PBE+D3(BJ) predicts that a neutral lattice vacancy in Se (P3121, #152) (27-atom supercell) (remark: doubtful: the moment doesn't fit the electron count, so bands are partly filled on this k-mesh) has a total spin magnetic moment of the cell of 0.521 μ_B and a largest atomic spin magnetic moment of 0.085 μ_B.